| crystal | symmetry | case | functional | remark | γ_surf [J m⁻²] |
|---|---|---|---|---|---|
| RhCoCu₂Al₆(112̄0) surface | P3m1, No. 156 | 8.1 Å thick film | vdW-DF | doubtful: it includes the strain energy of another functional's geometry | 1.39 |